First-principles data

According to one-shot HSE06 on r2SCAN+rVV10 orbitals and geometries, a slab model of the tetragonal Hf0.5Zr0.5O2 (001) surface (P42/nmc, free-standing, 8 cation layers) (indexed on a 3.6 × 3.6 × 5.2 Å cell, Hf and Zr in alternate planes, with 2 H2O taken up on each face per 26 Å² cell) (remark: not checked against measurements; it may have no barrier to the lower form; sensitive to the arrangement of H; only metastable) has a change in ionization potential relative to the bare film (from the bulk VBM, averaged over both surfaces) of -2.44 eV.

According to HSE06 on r2SCAN+rVV10 geometries, a freestanding ZrO2 membrane with (100) faces and 6 cation layers, derived from the antipolar orthorhombic Pbca polymorph (indexed on a 10.1 × 5.3 × 5.1 Å cell, with 3 H2O taken up on each face per 27 Å² cell) (remark: not checked against measurements; the bare film is only metastable; some molecules are loosely bound and turn easily; sensitive to the arrangement of H) has a change in ionization potential relative to the bare film (from the bulk VBM, averaged over both surfaces) of -1.23 eV.